Crystal  Space group  System  Theory  Remark  Result  expt.
Sc6MgCdC2  Fm-3m  +3% biaxial strain in the (001) plane  r2SCAN  -  density of states within about 0.2 eV of the Fermi level 0.956 states/eV per atom  -
In4SSeTe4  C2/m  at 4 GPa  PBE+D3(BJ)  -  density of states within about 0.2 eV of the Fermi level 0.367 states/eV per atom  -
WC-type molybdenum monocarbide  -  -  WC  -  density of states within about 0.2 eV of the Fermi level 0.216 states/eV per atom; mean Fermi velocity 5.527 10⁵ m/s  -
NiSi  P213  on the lattice of RuSi  PBE  -  density of states within about 0.2 eV of the Fermi level 0.410 states/eV per atom; shear modulus (Hill average) 25.23 GPa; Young's modulus (Hill average) 62.32 GPa; elastic constant C11 53.30 GPa; elastic constant C12 32.14 GPa; elastic constant C44 44.55 GPa  NiSi (Pnma): Young's modulus = 132 GPa (average in polycrystalline thin film)
tetragonal InAuCs$_{2}$Br$_{6}$  P4/mmm  -  PBE+D3(BJ)  -  density of states within about 0.2 eV of the Fermi level 0.094 states/eV per atom  -
orthorhombic Sn$_{2}$Cu$_{3}$Ag$_{3}$  Pmm2  (100)-plane biaxial strain: +1.5%, cell clamped out of plane  r2SCAN  -  density of states within about 0.2 eV of the Fermi level 0.265 states/eV per atom; mean in-plane stress, positive in tension 2.650 GPa  -
rhombohedral Al$_{2}$Cu$_{2}$Pt  R3m  -  AM05  -  density of states within about 0.2 eV of the Fermi level 0.404 states/eV per atom  -
trigonal ZrNbN$_{2}$  P3m1  sheared by +2.25% between the [0001] and [1$\bar{1}$00] axes  r²SCAN+rVV10  -  density of states within about 0.2 eV of the Fermi level 0.654 states/eV per atom; mean Fermi velocity 3.048 10⁵ m/s  -
orthorhombic Sn$_{8}$ZnFe  C222  -  PBEsol  -  density of states within about 0.2 eV of the Fermi level 0.532 states/eV per atom; spin polarisation near the Fermi level -14.05 %; largest spin moment on one atom 0.889 μB  -
trigonal HgSiN$_{2}$  P3m1  -  AM05  doubtful  density of states within about 0.2 eV of the Fermi level 0.088 states/eV per atom  -
hexagonal Ru$_{3}$LaSi$_{2}$  P6/mmm  under uniaxial strain of +1.5% in the [0001] direction  r²SCAN+SOC  doubtful: it relaxed to a cell whose proportions differ from the given one's by over 8%  density of states within about 0.2 eV of the Fermi level 0.402 states/eV per atom; energy relative to the unstrained cell 2.825 meV/atom; uniaxial stress, positive in tension 3.005 GPa  -
BaCoPtAs2  I-4m2  on the lattice of BaCoNiAs2  PBEsol  -  density of states within about 0.2 eV of the Fermi level 0.700 states/eV per atom; spin polarisation near the Fermi level 13.25 %  -